formula & space group & system & measured & theory & remark & static dielectric constant \\
\hline
tetragonal CsMg4PAs2 & P4/mmm, tetragonal & (100) plane strained biaxially by -2% & - & DFT-PBEsol & doubtful & 13.2 \\
monoclinic SrNbSbO6 & Cm, monoclinic & - & - & DFT-PBEsol & - & 13.1 \\
monoclinic CaWO4 & P2/c, monoclinic & (100) plane strained biaxially by -1.6% & unstrained CaWO4 (I41/a): static permittivity = 10 (ceramic, microwave frequency, sintered 1150 C) & DFT-PBEsol & - & 15.3 \\
cubic K2LiAlH6 & Fm-3m, cubic & - & - & r2SCAN+D3(BJ)-ATM & - & 8.5 \\
monoclinic Mg4ZnCdS6 & C2/m, monoclinic & at a pressure of 5 GPa & - & DFT-r2SCAN & - & 18.0 \\
tetragonal Ca4AsS2Cl & I4/mmm, tetragonal & - & - & DFT-PBEsol & doubtful & 13.2 \\
tetragonal BaSrCl4 & P4/mmm, tetragonal & superlattice, 1/1 stacking & - & DFT-PBEsol & - & 7.8 \\
cubic Ba2GaTaO6 & Fm-3m, cubic & - & - & DFT-PBEsol & - & 28.3 \\
cubic KCs2P & Fm-3m, cubic & - & - & DFT-PBEsol & doubtful & 31.9 \\
scheelite-type SrMoO4 & - & (100) plane strained biaxially by +4.5% & unstrained SrMoO4 (I41/a): static permittivity = 9.49 (ceramic, microwave frequency) & DFT-r2SCAN & - & 10.1 \\
trigonal KTlS & P3m1, trigonal & - & - & DFT-r2SCAN & - & 9.5 \\
monoclinic MgCdZn2Te2Se2 & C2, monoclinic & - & - & DFT-PBEsol & doubtful & 10.4 \\
orthorhombic Sr2ThS4 & Cmmm, orthorhombic & - & - & DFT-r2SCAN & - & 9.9 \\
triclinic Tl2In2BrCl5 & P1, triclinic & - & - & DFT-PBEsol & - & 14.4 \\
Co4P4SeS3 & R3 & +2.4% biaxial strain in the (10-10) plane & - & DFT-PBEsol & doubtful & 28.5 \\
orthorhombic SbPO4 & Cmcm, orthorhombic & - & - & r2SCAN+D3(BJ) & - & 39.4 \\
monoclinic Rb2AuCuSe2 & C2/m, monoclinic & - & - & DFT-PBEsol & - & 8.6 \\
GaN & R3m & -1.6% biaxial strain in the (0001) plane & unstrained GaN (P63mc): static permittivity = 9 (300 K) & DFT-r2SCAN & - & 9.6 \\
rhombohedral NaZnSeH & R-3m, rhombohedral & (11-20) plane strained biaxially by -0.75% & - & DFT-PBEsol & - & 10.2 \\
rhombohedral Li2CaMgCl6 & R3, rhombohedral & - & - & DFT-PBEsol & - & 8.5 \\
monoclinic Li2AgAuS2 & C2/m, monoclinic & - & - & r2SCAN+D3(BJ)-ATM & - & 9.0 \\
rhombohedral KMg2Cd2P3 & R-3m, rhombohedral & - & - & DFT-PBEsol & doubtful & 16.1 \\
monoclinic Sr2KTl3O4 & Cm, monoclinic & - & - & r2SCAN+D3(BJ) & - & 15.9 \\
tetragonal CaZnGeSe4 & I-4, tetragonal & - & - & DFT-r2SCAN & - & 9.8 \\
monoclinic Sr2ZrTiO6 & C2/m, monoclinic & (001) plane strained biaxially by -0.8% & - & DFT-PBEsol & - & 69.4 \\
tetragonal Li2MgSiSe4 & I-4, tetragonal & - & - & DFT-PBEsol & - & 7.5 \\
Ba2H3Br & P-3m1 & - & - & BLYP & - & 14.0 \\
rhombohedral Zn2AlBiO6 & R3, rhombohedral & - & - & DFT-PBEsol & doubtful & 16.9 \\
tetragonal CaGa2SiN4 & I-42m, tetragonal & at a pressure of 6 GPa & - & r2SCAN+D3(BJ) & - & 11.1 \\
tetragonal Rb2TeO2F4 & I4/m, tetragonal & - & - & r2SCAN+D3(BJ) & - & 4.8 \\
LiAlI4 & I-4 & - & - & DFT-PBEsol & doubtful: it relaxed to a cell whose proportions differ from the given one's by over 8% & 4.9 \\
tetragonal AgLi2PS4 & I-42m, tetragonal & - & - & DFT-PBEsol & - & 7.9 \\